First-principles data

When Ba3 Cr1 Nb1 O9 Ta1 in P3m1 is calculated with HSE06 (remark: doubtful: it includes the strain energy of another functional's geometry), the ΔE_mix vs. P-3m1 Ba3Ta2CrO9 and P-3m1 Ba3Nb2CrO9 is -5.361 meV per atom.